Simulation summary

We ran r²SCAN on Cu14ZnGa in Amm2, no. 38 and found that its average volume per atom is 11.8 Å³ per atom.
When MnAuZn4 in P6/mmm, no. 191 is calculated with r²SCAN, the absolute local spin moment on Mn including SOC is 3.88 μB.
When SnH3SBr3 in Pmc21, no. 26 is calculated with r²SCAN+rVV10, the dNN(H–S) is 1.37 Å, the dNN(H–Br) is 2.21 Å and the dNN(Sn–Br) is 2.76 Å.
When LaCoPN in P4/nmm, no. 129 is calculated with r²SCAN, the dNN(P–N) is 1.73 Å, the dNN(Co–P) is 2.21 Å and the dNN(La–N) is 2.52 Å.
When Ru4AlSi3 in I4/mmm, no. 139 is calculated with r²SCAN, the average volume per atom is 12.5 Å³ per atom.
We ran r²SCAN on VNi14Al in P4/mmm, no. 123 and found that its vanadium electric field gradient (Vzz) is -1.02 ×10²¹ V/m², its EFG asymmetry parameter η at the V site is 0.00, its V quadrupolar coupling constant CQ (absolute value) is 1.28 MHz, its highest pure quadrupole resonance frequency of vanadium is 0.275 MHz, its aluminum electric field gradient (Vzz) is -0.04 ×10²¹ V/m² and its EFG asymmetry parameter η at the Al site is 0.00.
We ran r²SCAN on LuVO4 in Cmcm, no. 63 and found that its hole effective mass along the a axis is 0.85 m0, its m*h,b is 3.7 m0 and its hole mass parallel to the c-axis is 12 m0.
When Mn3W(PO4)6 in R3, no. 146 is calculated with r²SCAN+U, the C15 is 3.2 GPa.
When Tl4YNp3Se8 in R-3m, no. 166 is calculated with r²SCAN+rVV10, the formation energy per atom is -1.43 eV atom⁻¹.
When MgAg5 in R32, no. 155 is calculated with r²SCAN, the shear elastic modulus is 28.5 GPa, the elastic modulus (E) is 77.5 GPa, the negative ratio of transverse to axial strain is 0.36, the theoretical density is 8.96 g/cm³, the bulk modulus −V(∂P/∂V) is 92.8 GPa and the Ranganathan–Ostoja-Starzewski anisotropy index is 0.48.
We ran r²SCAN+U+rVV10 on CsCuCrCl6 in C2, no. 5 and found that its hole effective mass at 7° from the a axis is 24 m0.
We ran r²SCAN+U on LiCr2SbO6 in R3 and found that its dNN(Sb–O) is 1.96 Å, its dNN(Cr–O) is 1.97 Å and its dNN(Li–O) is 2.01 Å.